Within PBEsol, a 5-atom Cu cluster on α-cristobalite SiO2(101) with 2.4 OSiMe3 and 2.4 OH per nm² (lowest form found, unreacted with the surface) (remark: the same calculation in r2SCAN+rVV10 missed its lab check; an atom lies within the surface; may include a change of the surface itself; includes the cost of raising sunken adatoms to the surface) is found to have an island binding energy per atom with respect to well-separated adatoms (> 0 if bound) of 1.69 eV and an energy cost of splitting off one atom as an isolated adatom of 1.93 eV. an adsorbed Ru3 cluster on the basal plane of monolayer 1T-SnS$_2$ (lowest form found, unreacted with the surface) was studied in r2SCAN+rVV10 (remark: this method missed its lab check; a much lower form may have been missed; rests on an intact structure that is metastable against reacting with the surface; its magnetic state differs between methods; the flat form isn't level), where its island binding energy per atom with respect to well-separated adatoms (> 0 if bound) equals -0.55 eV, its energy cost of splitting off one atom as an isolated adatom equals 0.51 eV, its excess energy per atom relative to the bulk metal equals 2.42 eV and its average binding energy per atom of the supported cluster, free-atom reference (positive = bound) equals 4.25 eV. Within rev-vdW-DF2, a 3-atom Ir cluster on bare hexagonal La2O3(0001) (lowest form found, including any reaction with the surface) (remark: the same calculation in r2SCAN+rVV10 missed its lab check; may include a change of the surface itself; it reacts with the surface, and a lower structure may well be missing) is found to have an island binding energy per atom with respect to well-separated adatoms (> 0 if bound) of 1.58 eV, an excess energy per atom relative to the bulk metal of 2.86 eV and an average binding energy per atom of the supported cluster, free-atom reference (positive = bound) of 4.85 eV. Within RPBE, a supported Co_2 cluster on θ-TaN(0001) terminated by a complete NH layer at the next N positions (lowest form found, unreacted with the surface) (remark: the same calculation in r2SCAN+rVV10 missed its lab check; rests on an intact structure that is metastable against reacting with the surface; an idealized termination) is found to have an island binding energy per atom with respect to well-separated adatoms (> 0 if bound) of 0.03 eV, an energy cost of splitting off one atom as an isolated adatom of 0.06 eV, an excess energy per atom relative to the bulk metal of 2.32 eV and an average binding energy per atom of the supported cluster, free-atom reference (positive = bound) of 2.03 eV. the clean m-HfO$_2$(-111) surface with an adsorbed Pt_3 cluster (lowest form found, unreacted with the surface) was studied in r2SCAN+rVV10 (remark: this method missed its lab check; rests on an intact structure that is metastable against reacting with the surface), where its island binding energy per atom with respect to well-separated adatoms (> 0 if bound) equals 1.13 eV and its energy cost of splitting off one atom as an isolated adatom equals 1.83 eV. adsorbed Sb cluster of size n = 5 on Ta(110) (lowest form found, unreacted with the surface) was studied in r2SCAN+rVV10 (remark: this method missed its lab check), where its island binding energy per atom with respect to well-separated adatoms (> 0 if bound) equals 0.00 eV, its energy cost of splitting off one atom as an isolated adatom equals 0.09 eV, its average binding energy per atom of the supported cluster, free-atom reference (positive = bound) equals 4.73 eV and its fragmentation energy into adsorbed clusters of 3 and 2 atoms equals 0.09 eV. an adsorbed Co4 cluster on the basal plane of monolayer 1T-HfS$_2$ (lowest form found, unreacted with the surface) was studied in HSE06+D3(BJ)//r2SCAN+rVV10 (remark: the same calculation in r2SCAN+rVV10 missed its lab check; the program warned about an electronic state), where its island binding energy per atom with respect to well-separated adatoms (> 0 if bound) equals -0.16 eV and its average binding energy per atom of the supported cluster, free-atom reference (positive = bound) equals 2.42 eV. Within PBEsol, a 2-atom Ti cluster on monolayer WSe2 (lowest form found, unreacted with the surface) (remark: the same calculation in r2SCAN+rVV10 missed its lab check) is found to have an island binding energy per atom with respect to well-separated adatoms (> 0 if bound) of 0.73 eV, an energy cost of splitting off one atom as an isolated adatom of 1.46 eV, an excess energy per atom relative to the bulk metal of 2.99 eV and an average binding energy per atom of the supported cluster, free-atom reference (positive = bound) of 2.83 eV. Ag4 cluster adsorbed on Si(111) with 1 ML H (H to top Si atom ratio of 1:1) (lowest form found, unreacted with the surface) was studied in r2SCAN+rVV10 (remark: this method missed its lab check; rests on an intact structure that is metastable against reacting with the surface), where its island binding energy per atom with respect to well-separated adatoms (> 0 if bound) equals 0.96 eV, its energy cost of splitting off one atom as an isolated adatom equals 1.39 eV, its excess energy per atom relative to the bulk metal equals 1.58 eV, its average binding energy per atom of the supported cluster, free-atom reference (positive = bound) equals 1.59 eV and its fragmentation energy into adsorbed clusters of 2 and 2 atoms equals 1.27 eV. Within r2SCAN+rVV10, gold cluster (n = 3) on a bare alpha-phase Al$_2$O$_3$(0001) substrate (lowest form found, unreacted with the surface) (remark: this method missed its lab check; the flat form isn't level) is found to have an island binding energy per atom with respect to well-separated adatoms (> 0 if bound) of 1.14 eV, an energy cost of splitting off one atom as an isolated adatom of 1.27 eV, an excess energy per atom relative to the bulk metal of 1.46 eV and an average binding energy per atom of the supported cluster, free-atom reference (positive = bound) of 2.36 eV. Within PBEsol, Mn_4 cluster on monolayer WS$_2$ (lowest form found, unreacted with the surface) (remark: the same calculation in r2SCAN+rVV10 missed its lab check) is found to have an island binding energy per atom with respect to well-separated adatoms (> 0 if bound) of 1.12 eV, an energy cost of splitting off one atom as an isolated adatom of 1.47 eV and an average binding energy per atom of the supported cluster, free-atom reference (positive = bound) of 2.14 eV. Within PBEsol, a 2-atom titanium cluster supported on the bare (10-10) surface of wurtzite ZnO (lowest form found, including any reaction with the surface) (remark: the same calculation in r2SCAN+rVV10 missed its lab check; may include a change of the surface itself; it reacts with the surface, and a lower structure may well be missing) is found to have an island binding energy per atom with respect to well-separated adatoms (> 0 if bound) of 0.43 eV, an excess energy per atom relative to the bulk metal of -2.19 eV and an average binding energy per atom of the supported cluster, free-atom reference (positive = bound) of 8.01 eV. Within r2SCAN+rVV10, a 3-atom Al cluster on bare ZrN(100) (lowest form found, unreacted with the surface) (remark: this method missed its lab check) is found to have an island binding energy per atom with respect to well-separated adatoms (> 0 if bound) of 0.18 eV, an energy cost of splitting off one atom as an isolated adatom of 0.13 eV, an excess energy per atom relative to the bulk metal of 0.00 eV and an average binding energy per atom of the supported cluster, free-atom reference (positive = bound) of 3.74 eV. Within PBEsol, a 3-atom Cu cluster on the bare, p(2×2)-reconstructed Ge(100) surface with buckled dimers (lowest form found, unreacted with the surface) (remark: the same calculation in r2SCAN+rVV10 missed its lab check; an atom lies within the surface; may include a change of the surface itself) is found to have an island binding energy per atom with respect to well-separated adatoms (> 0 if bound) of 0.19 eV and an energy cost of splitting off one atom as an isolated adatom of -0.05 eV. Within r2SCAN+rVV10, a 3-atom Ru cluster on TiN(111) terminated by a complete O layer at the positions of the next N layer (lowest form found, unreacted with the surface) (remark: this method missed its lab check; its magnetic state differs between methods; an idealized termination) is found to have an island binding energy per atom with respect to well-separated adatoms (> 0 if bound) of 0.37 eV, an excess energy per atom relative to the bulk metal of 3.41 eV and an average binding energy per atom of the supported cluster, free-atom reference (positive = bound) of 3.26 eV. a 6-atom Sn cluster on graphene (lowest form found, unreacted with the surface) was studied in PBEsol (remark: the same calculation in r2SCAN+rVV10 missed its lab check), where its island binding energy per atom with respect to well-separated adatoms (> 0 if bound) equals 2.48 eV, its energy cost of splitting off one atom as an isolated adatom equals 3.44 eV, its fragmentation energy into adsorbed clusters of 4 and 2 atoms equals 4.37 eV and its fragmentation energy into adsorbed clusters of 3 and 3 atoms equals 5.02 eV. a 2-atom Co cluster on the bare GaN(10-10) surface (lowest form found, unreacted with the surface) was studied in rev-vdW-DF2 (remark: the same calculation in r2SCAN+rVV10 missed its lab check), where its island binding energy per atom with respect to well-separated adatoms (> 0 if bound) equals 0.94 eV, its energy cost of splitting off one atom as an isolated adatom equals 1.88 eV, its excess energy per atom relative to the bulk metal equals 1.68 eV and its average binding energy per atom of the supported cluster, free-atom reference (positive = bound) equals 3.49 eV. Within r2SCAN+rVV10, a 2-atom W cluster on bare WC(0001), ending in W (lowest form found, unreacted with the surface) (remark: this method missed its lab check) is found to have an island binding energy per atom with respect to well-separated adatoms (> 0 if bound) of 0.20 eV, an energy cost of splitting off one atom as an isolated adatom of 0.40 eV, an excess energy per atom relative to the bulk metal of 2.02 eV and an average binding energy per atom of the supported cluster, free-atom reference (positive = bound) of 6.33 eV. a 6-atom Mo cluster on the bare AlN(10-10) surface (lowest form found, unreacted with the surface) was studied in PBEsol (remark: the same calculation in r2SCAN+rVV10 missed its lab check; a larger cell may hold a lower, longer shape; the flat form isn't level), where its island binding energy per atom with respect to well-separated adatoms (> 0 if bound) equals 2.24 eV, its energy cost of splitting off one atom as an isolated adatom equals 3.09 eV, its excess energy per atom relative to the bulk metal equals 1.94 eV, its average binding energy per atom of the supported cluster, free-atom reference (positive = bound) equals 5.18 eV, its fragmentation energy into adsorbed clusters of 4 and 2 atoms equals 3.08 eV and its fragmentation energy into adsorbed clusters of 3 and 3 atoms equals 3.25 eV. adsorbed Co cluster of size n = 2 on Cu(100) (lowest form found, unreacted with the surface) was studied in r2SCAN+rVV10 (remark: this method missed its lab check), where its island binding energy per atom with respect to well-separated adatoms (> 0 if bound) equals 0.22 eV, its energy cost of splitting off one atom as an isolated adatom equals 0.43 eV and its average binding energy per atom of the supported cluster, free-atom reference (positive = bound) equals 3.62 eV. a 3-atom Ta cluster on Mo(110) (lowest form found, unreacted with the surface) was studied in r2SCAN+rVV10 (remark: this method missed its lab check), where its island binding energy per atom with respect to well-separated adatoms (> 0 if bound) equals 0.50 eV, its energy cost of splitting off one atom as an isolated adatom equals 0.93 eV, its excess energy per atom relative to the bulk metal equals 0.73 eV and its average binding energy per atom of the supported cluster, free-atom reference (positive = bound) equals 7.58 eV. Within HSE06+D3(BJ)//r2SCAN+rVV10, a 4-atom Co cluster on bare MgO(100) (lowest form found, unreacted with the surface) (remark: the same calculation in r2SCAN+rVV10 missed its lab check; the program warned about an electronic state) is found to have an island binding energy per atom with respect to well-separated adatoms (> 0 if bound) of 0.64 eV, an average binding energy per atom of the supported cluster, free-atom reference (positive = bound) of 1.89 eV and a fragmentation energy into adsorbed clusters of 2 and 2 atoms of 1.55 eV. a 2-atom Ta cluster on W(110) (lowest form found, unreacted with the surface) was studied in PBEsol (remark: the same calculation in r2SCAN+rVV10 missed its lab check), where its island binding energy per atom with respect to well-separated adatoms (> 0 if bound) equals 0.24 eV, its energy cost of splitting off one atom as an isolated adatom equals 0.48 eV, its excess energy per atom relative to the bulk metal equals 0.75 eV and its average binding energy per atom of the supported cluster, free-atom reference (positive = bound) equals 8.18 eV. Within r2SCAN+rVV10, Al_2 adsorbed on 4H-SiC(0001) precovered with 1 ML of H (one atop each topmost Si) (lowest form found, unreacted with the surface) (remark: this method missed its lab check) is found to have an island binding energy per atom with respect to well-separated adatoms (> 0 if bound) of 0.79 eV, an energy cost of splitting off one atom as an isolated adatom of 1.58 eV, an excess energy per atom relative to the bulk metal of 2.65 eV and an average binding energy per atom of the supported cluster, free-atom reference (positive = bound) of 1.09 eV.